DFT results

Crystal; Symmetry; Functional; Total spin magnetic moment with spin-orbit coupling [μB per formula unit]
Hf2Fe5GeB2; P4/mbm; r2SCAN; 2.45
CsUTe6; Pnma; r2SCAN+rVV10; 1.91